Sr3Co4Si4 [I-43m]
functional: r2SCAN
electron occupation of the 3d subshell per cobalt atom: 8.0
DOS-weighted average of E − EF over occupied Co 3d states: -1.76 eV
electron occupation of the 3p subshell per silicon atom: 3.4
DOS-weighted average of E − EF over occupied Si 3p states: -2.63 eV